{"formula": "Li8Hf3TiN8", "sg": "Pm, #6", "xc": "DFT-HSE06", "calculated band gap E_g [eV]": 2.6}
{"formula": "Li2Mg3ZrO6", "sg": "C2/m, #12", "xc": "DFT-HSE06", "calculated band gap E_g [eV]": 6.0}
{"formula": "In3GaO6", "sg": "Pmmn", "xc": "DFT-HSE06", "calculated band gap E_g [eV]": 2.7}
{"formula": "Li4PtAg3AuSn3", "sg": "P3m1, #156", "xc": "DFT-r2SCAN", "calculated band gap E_g [eV]": 0.0}
{"formula": "LaHfTaO6", "sg": "Pna2_1, #33", "xc": "evGW0", "calculated band gap E_g [eV]": 6.8}
{"formula": "alpha-Ga2O3", "xc": "r²SCAN+rVV10", "calculated band gap E_g [eV]": 3.5, "experiment": "band gap = 5.1 eV (α, corundum)"}
{"formula": "PbZrSiO5", "sg": "C2/c, #15", "xc": "DFT-HSE06", "calculated band gap E_g [eV]": 4.7}
{"formula": "Rb3K(TeO3)2", "sg": "P-3, #147", "xc": "r²SCAN+rVV10", "calculated band gap E_g [eV]": 3.9}
{"formula": "TaCo2Ir", "sg": "I4/mmm, #139", "xc": "DFT-r2SCAN", "calculated band gap E_g [eV]": 0.0}
{"formula": "Sb2O3", "sg": "Pnma, #62", "xc": "HSE06+D3", "calculated band gap E_g [eV]": 3.9, "experiment": "Sb2O3 (senarmontite, Fd-3m): band gap = 4.2 eV"}
{"formula": "B25C6N25", "sg": "Pm, #6", "xc": "DFT-HSE06", "calculated band gap E_g [eV]": 0.6}
{"formula": "TiV9O10", "sg": "C2/c", "xc": "r²SCAN+U", "calculated band gap E_g [eV]": 1.5}
{"formula": "CdSn3O7", "sg": "P-1, #2", "xc": "DFT-HSE06", "calculated band gap E_g [eV]": 2.5}
{"formula": "HgAu7TcSb7F48", "sg": "P-1, #2", "xc": "DFT-HSE06", "calculated band gap E_g [eV]": 1.9}
{"formula": "Lu12Zr11PO41N", "sg": "Cm, #8", "xc": "DFT-HSE06", "calculated band gap E_g [eV]": 5.0}
{"formula": "Ag2GeSeS2", "sg": "Cmc21", "xc": "r²SCAN+rVV10", "calculated band gap E_g [eV]": 0.8}
{"formula": "GaAl2BO6", "sg": "Pnma, #62", "xc": "DFT-HSE06", "calculated band gap E_g [eV]": 6.4}
{"formula": "Be4Si3BC3N", "sg": "P3m1, #156", "xc": "DFT-HSE06", "calculated band gap E_g [eV]": 1.0}
{"formula": "MnNiSi", "sg": "P-62m, #189", "xc": "DFT-r2SCAN", "calculated band gap E_g [eV]": 0.0}
{"formula": "GdCu8Cd3GaGe3Te4Se12", "sg": "Pm, #6", "xc": "r²SCAN+rVV10", "calculated band gap E_g [eV]": 0.3}
{"formula": "NH4RbCd2F6", "sg": "Pmn2_1, #31", "xc": "DFT-HSE06", "calculated band gap E_g [eV]": 5.4}
{"formula": "CsBa2W2ReO12", "sg": "P-1, #2", "xc": "DFT-HSE06", "calculated band gap E_g [eV]": 4.8}
{"formula": "Hg9Cd11Te4S16", "sg": "P-4, #81", "xc": "r²SCAN+rVV10", "calculated band gap E_g [eV]": 0.5}
{"formula": "Al2Te2Se", "sg": "Cmc2_1, #36", "xc": "DFT-HSE06", "calculated band gap E_g [eV]": 1.6}
{"formula": "LiCaSb", "sg": "Pnma", "xc": "DFT-HSE06", "calculated band gap E_g [eV]": 1.2}
{"formula": "K4ZnAs2", "sg": "R-3m, #166", "xc": "r²SCAN+rVV10", "calculated band gap E_g [eV]": 1.1}
{"formula": "NaMg2GaTe4", "sg": "I-42m, #121", "xc": "r²SCAN+rVV10", "calculated band gap E_g [eV]": 2.2}
{"formula": "brannerite-type MgV2O6", "sg": "C2/m, #12", "xc": "DD-r²SCANH", "calculated band gap E_g [eV]": 4.8}
{"formula": "LuHgHf2N2", "sg": "P6_3/mmc, #194", "xc": "DFT-r2SCAN", "calculated band gap E_g [eV]": 0.0}
{"formula": "Eu3Al2Si3O12", "sg": "Ia-3d, #230", "xc": "DFT-HSE06", "calculated band gap E_g [eV]": 1.3}
{"formula": "LaCu3Ga2Rh2O12", "sg": "Pn-3", "xc": "DFT-HSE06", "calculated band gap E_g [eV]": 1.2}
{"formula": "RbSrRu4As4", "sg": "P4/mmm, #123", "xc": "DFT-r2SCAN", "calculated band gap E_g [eV]": 0.0}